DFT results

Ir$_3$Pt [Cmmm], Zn incorporated on the Pt sublattice, 1 in every 8 substituted; DFT (PBE); lattice constant a: 5.495 Å; lattice constant b: 7.775 Å; lattice constant c: 2.757 Å; mean distance from the doped site to its 12 nearest neighbours: 2.734 Å; change in volume per atom: -0.353 %
MoNbSe4 [P-6m2], neutral Se vacancy (next to 3 Mo), 24-atom cell, from the pure elements; rev-vdW-DF2; formation energy: 3.29 eV
Zr2Rh2BiSb [R3m], (11-20) surface, 9.0 Å film; r2SCAN+rVV10; electron affinity: 3.84 eV
lanthanum copper oxyselenide (LaCuOSe) [P4/nmm], (100)-oriented surface, t$_{film}$ = 8.0 Å; r2SCAN meta-GGA; mean distance to the nearest neighbour: 2.336 Å; distance between the film's outermost nuclei: 6.197 Å; shortest distance between two atoms: 2.253 Å